Simulation summary

a-SiBCN containing 8 at.% H (Si28B24N54C8H10 cell), reaction Si-C + NH3 → Si-NH2 + H-C of one molecule with one Si-C bond, bond with the minimum transition-state energy among those sampled by r2SCAN+rVV10 (remark: barely checked against measurements; the glass is a bond-switching model; this glass's gap and easiest reactions may be those of defects; probably about 0.2 eV too low, to judge by coupled cluster on molecules; the attacked bond doesn't fully break) => activation energy relative to the molecule's lowest-energy state next to the bond 1.42 eV
amorphous SiO2 with a surface F density of 4.1 nm⁻², reaction F* + BuSH → SBu* + HF (BuSH = butanethiol), 1.45 nm² surface unit cell by rev-vdW-DF2//r2SCAN+rVV10 (remark: r2SCAN+rVV10 missed its lab check on barriers; one patch of a glass that a learned potential made; the slab has a lower form) => activation energy from the adsorbed state 1.66 eV, apparent activation energy relative to the separated reactants 1.09 eV
bare WC(0001), ending in W, etch step NF3(g) → F (on 3 W) + NF2 (on 1 W) (NF3 breaking its N-F bond), surface unit cell of 0.88 nm² by rev-vdW-DF2//r2SCAN+rVV10 (remark: not checked against measurements) => activation barrier relative to the adsorbed state -0.02 eV, ETS relative to the separated reactants -0.50 eV, transition-state energy relative to the final state, ETS − EFS 3.43 eV, overall barrier height, max(Ej − Ei) for state j after state i 0.00 eV
amorphous Al2O3 with 7.2 F per nm², reaction MoOCl4 → MoOCl3* + Cl*, 1.11 nm² cell by rev-vdW-DF2//r2SCAN+rVV10 (remark: r2SCAN+rVV10 missed its lab check on barriers; includes a rearrangement of the surface; one patch of a glass that a learned potential made; the slab has a lower form) => activation energy from the adsorbed state 0.60 eV
pristine TiN(100), reaction [C5H9O2]* + MoO2Cl2 → Cl* + [C5H9O2]MoO2Cl* at a full inhibitor layer of pivalic acid (bound by tBuCOOH → C5H9O2* + ½ H2; 3.9 per nm²), less one molecule per cell,, 1.78 nm² surface unit cell by rev-vdW-DF2//r2SCAN+rVV10 (remark: not checked against measurements; a higher saddle may lie on the way; an unconfirmed saddle; other bonds change too; the adsorbed precursor is ionized, so this holds only at about one per cell) => activation energy from the adsorbed state 2.24 eV
amorphous Si3N4 with 4.3 NH2 and 4.3 NH per nm², reaction N-[C4H8O]* + Hf(NEtMe)4 → N-Hf(NEtMe)3* + [C4H8O]NEtMe* (Hf(NEtMe)4 = tetrakis(ethylmethylamido)hafnium) at a full inhibitor layer of butanal (bound by butanal → C4H8O*; 0.9 per nm²), 1.16 nm² cell by HSE06-D3(BJ)//r2SCAN+rVV10 (remark: not checked against measurements; an unconfirmed saddle; crowded by its periodic images; its edge-sharing tetrahedra may be unusually reactive; one patch of a glass that a learned potential made; the slab has a lower form) => activation energy from the adsorbed state 2.93 eV
Si(100)-(2×1), with one NH2 and one H on each dimer, and every NH2 on the same side of the row, etch step (*Si)2(*SiH)Si(NH2) + HF(g) + H2O(g) → (*Si)(*SiH)SiF(NH2) + *SiH + H2O(g) (HF breaking the Si-Si back bond, with H2O as the proton's relay), 1.18 nm² cell by RPBE//r2SCAN+rVV10 (remark: r2SCAN+rVV10 missed its lab check on barriers) => activation barrier relative to the adsorbed reactants 2.27 eV, ETS (relative to separated reactants) 1.68 eV, reverse barrier height measured from the adsorbed product state 1.85 eV
bare Cu(100), etch step CHF3(g) → CHF2 (on 1 Cu) + F (on 3 Cu) (CHF3 breaking its C-F bond), 1.01 nm² cell by RPBE//r2SCAN+rVV10 (remark: not checked against measurements) => activation barrier relative to the adsorbed state 1.69 eV, ETS relative to the separated reactants 1.89 eV, transition-state energy relative to the final state, ETS − EFS 0.97 eV, overall barrier height, max(Ej − Ei) for state j after state i 1.89 eV
hydroxylated monoclinic HfO2(-111) with 2.3×10¹⁴ cm⁻² terminal and 2.3×10¹⁴ cm⁻² bridging OH groups, reaction O-H* + SiH2(NEt2)2 → O-SiH2(NEt2)* + HNEt2 (first ligand exchange), surface cell area 1.31 nm² by RPBE//r2SCAN+rVV10 (remark: r2SCAN+rVV10 missed its lab check on barriers; a barrierless path may exist; a higher saddle may lie on the way; a lower path may exist; the reference surface relaxed to a lower form) => activation barrier relative to the adsorbed state 0.55 eV, TS energy vs. separated reactants 1.25 eV, Ea,overall incl. desorption (largest energy increase from any state to a later one) 1.25 eV
δ-ZnCl2(100), ligand transfer Cl* + Al(CH3)3 → CH3* + AlCl(CH3)2, which hands CH3 to a top Zn atom (originally bonded to 4 Cl), 1.82 nm² cell by rev-vdW-DF2//r2SCAN+rVV10 (remark: r2SCAN+rVV10 missed its lab check on barriers) => activation barrier relative to the adsorbed state 0.38 eV, ETS relative to the separated reactants -0.06 eV, ETS − E_intermediate for the reverse step 0.05 eV, Ea,overall (largest rise from any state to a later one, incl. desorption) 0.76 eV
otherwise H-terminated Si(110), reaction GeCl2(g) → GeCl2* (addition to dangling bonds; the Ge atom bridges the two sites) at two bonded surface atoms (bare Ge and bare Ge), surface cell area 1.25 nm² by RPBE//r2SCAN+rVV10 (remark: r2SCAN+rVV10 missed its lab check on barriers; a barrierless path may exist) => activation barrier relative to the adsorbed state 0.16 eV, TS energy vs. separated reactants -0.02 eV, reverse barrier height Eb,rev 0.05 eV
amorphous AlOF, ligand transfer F* + Hacac → acac* + HF, which hands acac to a top Al atom (originally bonded to 4 F and 2 O), 1.39 nm² cell by r2SCAN+rVV10 (remark: this method missed its lab check on barriers; a higher saddle may lie on the way; a lower path may exist; one site of one small amorphous model; the barrier may be largely the molecule's release from another site; the starting site has a lower form) => activation barrier relative to the adsorbed state 2.10 eV, ETS relative to the separated reactants 0.67 eV